First-principles data

α-aluminum(III) oxide (space group R-3c), C-on-Al substitution complexed with a La-on-Al substitution, charge +2, spin 1/2, about C1 symmetry, nucleus: Al with 5 O at 1.79 to 1.97 Å, 2.69 Å from the atom with the most spin; r2SCAN on HSE06 geometries (remark: the isotropic part lacks core polarization); isotropic component of the aluminum-27 hyperfine interaction: -11.2 MHz; ²⁷Al dipolar hyperfine coupling b (A_∥ = a_iso + 2b): 0.63 MHz
aluminium nitride, O-on-N substitution complexed with an Y-on-Al substitution, charge 0, spin 1/2, about C1 symmetry, nucleus: Al with 4 N at 1.87 to 1.90 Å, 3.09 Å from the atom with the most spin; r2SCAN on HSE06 geometries (remark: this charge is never the stable one; the isotropic part lacks core polarization); isotropic component of the aluminum-27 hyperfine interaction: 32.1 MHz; ²⁷Al dipolar hyperfine coupling b (A_∥ = a_iso + 2b): 1.40 MHz